DFT results

crystal  space group  system  functional  lowest optical phonon at the zone centre (negative if imaginary) [cm⁻¹]
solid hydrogen peroxide (HO)  -  at 8 GPa  vdW-DF-cx  135.8
Ga2Al4PNAs4  No. 8  -  HSE06  82.24
Al2C  No. 164  -  PET-OMat-S (machine-learned potential)  77.46
Al2InGa2As5  No. 8  +1.2% biaxial strain in the (010) plane  PBEsol  52.45